Computed values

Task: estimate the r2SCAN + harmonic transition-state theory result for near-interface oxygen vacancy in a-HfO2/a-InGa3Zn2O8 (1.4 Å into the amorphous InGa3Zn2O8 from interface 1, total charge +1, reaction: H in the O vacancy → the vacancy + H on a nearby anion) (remark: one path at one site in one model; only H's modes are counted; no tunnelling; not checked against measurements).
Answer: kinetic isotope effect on the forward rate, hydrogen over deuterium (at 125 °C) 2.2, kinetic isotope effect on the forward rate, hydrogen over deuterium (at 400 °C) 1.8, kinetic isotope effect on the reverse rate, hydrogen over deuterium (at 125 °C) 4.8 and kinetic isotope effect on the reverse rate, hydrogen over deuterium (at 400 °C) 2.6

Task: estimate the r2SCAN + harmonic transition-state theory result for an O vacancy near the interface of GeO2 on Ge(001) (0.6 Å into the amorphous GeO2 from interface 1, total charge 0, reaction: Ge-Ge + H2 → Ge-H + H-Ge) (remark: one path at one site in one model; the bonds that change differ from those named; may include a change elsewhere in the stack; only H's modes are counted; no tunnelling; not checked against measurements).
Answer: kinetic isotope effect on the forward rate, hydrogen over deuterium (at 125 °C) 1.8, kinetic isotope effect on the forward rate, hydrogen over deuterium (at 400 °C) 1.7, kinetic isotope effect on the reverse rate, hydrogen over deuterium (at 125 °C) 1.7 and kinetic isotope effect on the reverse rate, hydrogen over deuterium (at 400 °C) 1.4

Task: estimate the r2SCAN + harmonic transition-state theory result for a Ge DB (Si3≡Ge•) near the relaxed-Si0.75Ge0.25(001)/SiO2 interface (0.5 Å into the Si0.75Ge0.25 from interface 2, total charge +1, reaction: Ge-H + H in a bond of the channel → bare Ge + H2) (remark: one path at one site in one model; the reactants have a lower arrangement; only H's modes are counted; no tunnelling; the same calculation in HSE06 missed its lab check).
Answer: kinetic isotope effect on the forward rate, hydrogen over deuterium (at 125 °C) 2.0 and kinetic isotope effect on the forward rate, hydrogen over deuterium (at 400 °C) 1.7

Q: What does r2SCAN + harmonic transition-state theory give for a Si dangling bond (backed by two Si and one O) near the interface of SiO2 on Si(001) (1.2 Å into the Si from interface 1, total charge -1, reaction: Si-H → bare Si + H in a nearby bond) (remark: one path at one site in one model; a carrier stays in the bands, so the reacting atoms have another charge; only H's modes are counted; no tunnelling; the same calculation in HSE06 missed its lab check)?
A: The kinetic isotope effect on the forward rate, hydrogen over deuterium (at 125 °C) is 2.0, the kinetic isotope effect on the forward rate, hydrogen over deuterium (at 400 °C) is 1.6, the kinetic isotope effect on the reverse rate, hydrogen over deuterium (at 125 °C) is 1.7 and the kinetic isotope effect on the reverse rate, hydrogen over deuterium (at 400 °C) is 1.5.

Task: estimate the r2SCAN + harmonic transition-state theory result for a regular Si-N bond near the interface of nitrided SiO2 on the polar faces of 4H-SiC (0.3 Å into the amorphous SiO2 from interface 1, the Si face, (0001), of 4H-SiC against nitrided SiO2, total charge 0, reaction: Si-N + H2 → Si-H + H-N) (remark: one path at one site in one model; more than one step, with one saddle converged; only H's modes are counted, with one too many at the saddle; no tunnelling; not checked against measurements).
Answer: kinetic isotope effect on the forward rate, hydrogen over deuterium (at 125 °C) 0.6, kinetic isotope effect on the forward rate, hydrogen over deuterium (at 400 °C) 0.9, kinetic isotope effect on the reverse rate, hydrogen over deuterium (at 125 °C) 1.4 and kinetic isotope effect on the reverse rate, hydrogen over deuterium (at 400 °C) 1.2

Task: estimate the r2SCAN + harmonic transition-state theory result for an N dangling bond (backed by two Si) near the interface of Si3N4 on the polar faces of GaN (5.2 Å into the amorphous Si3N4 from interface 1, the Ga face, (0001), of GaN against Si3N4, total charge 0, reaction: N• + H2 → N-H + H) (remark: one path at one site in one model; only H's modes are counted; no tunnelling; not checked against measurements).
Answer: kinetic isotope effect on the forward rate, hydrogen over deuterium (at 125 °C) 3.6, kinetic isotope effect on the forward rate, hydrogen over deuterium (at 400 °C) 2.5, kinetic isotope effect on the reverse rate, hydrogen over deuterium (at 125 °C) 2.5 and kinetic isotope effect on the reverse rate, hydrogen over deuterium (at 400 °C) 1.9

Q: What does r2SCAN + harmonic transition-state theory give for a vacant N site near the interface of Si3N4 on both polar faces of Al0.25Ga0.75N (1.4 Å into the Al0.25Ga0.75N from interface 1, the metal face, (0001), of Al0.25Ga0.75N against Si3N4, total charge +2, reaction: H in the N vacancy → the vacancy + H on a nearby anion) (remark: one path at one site in one model; only H's modes are counted; no tunnelling; not checked against measurements)?
A: The kinetic isotope effect on the forward rate, hydrogen over deuterium (at 125 °C) is 1.2 and the kinetic isotope effect on the forward rate, hydrogen over deuterium (at 400 °C) is 1.3.